1. a 5-layer stack of InSe in AbbA BccB AbbA CaaC AbbA stacking, sites lettered from the bottom, anions in capitals: r²SCAN+rVV10 (remark: not checked against measurements) avg. ESP at layer 5 atoms minus avg. ESP at layer 4 atoms (bottom-up numbering) -16.6 mV, areal density of electrons transferred upward from layer 4 to layer 5 0.46 ×10¹² cm⁻²